{"formula": "(101) surface of α-cristobalite SiO₂ with 4.9 Q³ silanols per nm²", "case": "reaction O-Ti(OMe)3* + H2O → O-Ti(OH)(OMe)2* + MeOH (co-reactant's ligand exchange; following O-H* + Ti(OMe)4 → O-Ti(OMe)3* + MeOH; the grafted Ti is bonded to one O and one OH of the surface), simulation box cross-sectional area: 1.63 nm2", "xc": "HSE06-D3(BJ)//r²SCAN+rVV10 with a ωB97M-V cluster correction", "remark": "r2SCAN+rVV10 missed its lab check on barriers", "activation barrier (from the adsorbed state) [eV]": 0.47, "transition-state energy (relative to the separated reactants) [eV]": -0.27, "reverse barrier (from the adsorbed products) [eV]": 0.32, "overall barrier (largest rise from any state to a later one, desorption included) [eV]": 0.86}
{"formula": "Si(001) 2x1 (rest of the surface covered with Cl)", "case": "reaction GeH3SiH3(g) → GeH3* + SiH3* (dissociative adsorption) at the two atoms of one dimer (bare Si and bare Si), simulation box cross-sectional area: 2.36 nm2", "xc": "HSE06-D3(BJ)//r²SCAN+rVV10", "remark": "r2SCAN+rVV10 missed its lab check on barriers; a lower path may exist", "activation barrier (from the adsorbed state) [eV]": 0.85, "transition-state energy (relative to the separated reactants) [eV]": -0.10, "reverse barrier [eV]": 2.76}
{"formula": "bare p(2×2) reconstruction of Ge(100), dimers buckled", "case": "reaction InMe2* → InMe* + Me* (further dissociation; following InMe3 → InMe2* + Me*; the grafted In is bonded to two Ge of the surface), slab model with a 1.28 nm² lateral cell", "xc": "rev-vdW-DF2//r²SCAN+rVV10", "remark": "not checked against measurements", "activation barrier [eV]": 0.33, "reverse barrier [eV]": 0.97}
{"formula": "bare Co(0001)", "case": "reaction W(CO)6 → W(CO)5* + CO* (dissociative adsorption), 0.84 nm² cell", "xc": "RPBE//r²SCAN+rVV10", "remark": "r2SCAN+rVV10 missed its lab check on barriers; a barrierless path may exist; a higher saddle may lie on the way", "activation barrier (from the adsorbed state) [eV]": 1.34, "transition-state energy (relative to the separated reactants) [eV]": 1.25, "reverse barrier [eV]": 1.44}